Q: What does r2SCAN+rVV10 give for TlCuUTe3 [Cmcm]?
A: The magnetization M is 0.33 μB/atom.

Q: What does r2SCAN+rVV10 give for InSbTe3 [Pnma]?
A: The In 5s electron count per atom (filled states) is 1.1, the occupied In 5s band center relative to the valence band maximum is -5.85 eV, the In 5p electron count per atom (filled states) is 1.7, the Sb 5s electron count per atom (filled states) is 1.9, the occupied Sb 5s band center relative to the valence band maximum is -8.59 eV and the Sb 5p electron count per atom (filled states) is 2.7.

Task: estimate the r2SCAN+rVV10 result for C9H13ClO4 [P21].
Answer: m*_h,b 17 m0 and m*_h,∥c 27 m0

Task: estimate the r2SCAN result for SrMgCu2Ge2 [P-3m1].
Answer: mean net atomic charge of Sr from Bader analysis 1.36 e, mean net atomic charge of Mg from Bader analysis 1.62 e, mean net atomic charge of Cu from Bader analysis -0.50 e and mean net atomic charge of Ge from Bader analysis -0.99 e

Task: estimate the r2SCAN result for Y5Ga2Ge2 [Cmce].
Answer: heat of formation -0.83 eV per atom

Task: estimate the r2SCAN+rVV10 result for C12H11Cl2N5O2 [P-1].
Answer: N 2p electron count per atom (filled states) 3.4, occupied N 2p band center relative to the valence band maximum -4.40 eV, Cl 3p electron count per atom (filled states) 5.0 and occupied Cl 3p band center relative to the valence band maximum -3.14 eV

Q: What does r2SCAN shifted to the HSE06 gap+SOC give for Rb3Pb2I2Br5 [I4/mmm]?
A: The long-wavelength refractive index is 2.08, the ion-clamped dielectric constant is 4.34, the n at 589 nm is 2.26, the static electronic birefringence is 0.018, the optical anisotropy Δn (589 nm) is 0.053 and the direct absorption edge (α = 1 μm⁻¹) is 1.55 eV.

Q: What does r2SCAN give for Ta3Al2Si4 [C2]?
A: The imaginary part of the dielectric constant due to interband transitions at 0.5 eV is 28, the imaginary part of the dielectric constant due to interband transitions at 0.75 eV is 23, the imaginary part of the dielectric constant due to interband transitions at 1 eV is 27, the imaginary part of the dielectric constant due to interband transitions at 1.25 eV is 24, the imaginary part of the dielectric constant due to interband transitions at 1.5 eV is 20 and the imaginary part of the dielectric constant due to interband transitions at 2 eV is 17.

Task: estimate the r2SCAN result for TlPu(AsO4)2 [C2/m].
Answer: magnetic moment on the plutonium atom 2.77 μB

Task: estimate the r2SCAN result for BaAg2BS4 [I-42m].
Answer: nearest-neighbour B–S distance 1.93 angstrom, nearest-neighbour Ag–S distance 2.57 angstrom and nearest-neighbour Ba–S distance 3.19 angstrom

Task: estimate the r2SCAN+rVV10 result for C10H16BrN2S4Sb [P-1].
Answer: Sb-site V_zz -18.0 ×10²¹ V/m², Sb-site field-gradient asymmetry parameter 0.11, Sb quadrupolar coupling constant C_Q (absolute value) 236 MHz, highest ν_NQR(Sb) 70.7 MHz, Br-site V_zz 23.8 ×10²¹ V/m² and Br-site field-gradient asymmetry parameter 0.06

Q: What does r2SCAN+rVV10 shifted to the HSE06 gap give for Ba6Sb3P [P21/c]?
A: The index of refraction at 5° to the a-axis for a wavelength of 589 nm is 3.62, the principal refractive index at 589 nm (axis nearly normal to the ab plane) is 3.82 and the index of refraction for b-polarized light (589 nm) is 3.88.

Q: What does r2SCAN give for MgPd3Au2 [P-62m]?
A: The Pd quadrupolar coupling constant C_Q (absolute value) is 18.2 MHz and the highest ν_NQR(Pd) is 5.41 MHz.

Task: estimate the r2SCAN result for Zr2Ir2In [P4/mbm].
Answer: resistivity–mean free path product along the worst axis 18.5 ×10⁻¹⁶ Ω m²

Q: What does HSE06 give for Li(NH3)B3H8 [Cc]?
A: The computed band gap is 7.40 eV.

Q: What does r2SCAN give for Cu10Mn2Fe3Sn5S20 [I222]?
A: The ΔE to next VB (same spin) is 0.00 eV.